Simulation summary

r2SCAN with HSE06 band edges predicts that Si(B) in w-BN in P63mc (growth conditions giving the lowest defect formation energy) has a formation energy with the Fermi level at midgap of 2.99 eV. r2SCAN gives the (221) surface of Ba3Sc(CO3)F7 in Cmcm (ending in F over O, from the bulk band edges) a valence band maximum below the vacuum level of 6.90 eV. HSE06 predicts that O(N) in beta-N4Si3 in P63/m (remark: the host may rearrange around O_N(-1)) has a metastable (−/0) CTL above the VBM of 3.75 eV and a metastable (−/0) CTL below the CBM of 2.02 eV. r2SCAN+rVV10 predicts that AmI5 in Cm has a basal spacing of the crystal of 6.62 Å and a shortest interatomic distance between layers of 3.81 Å.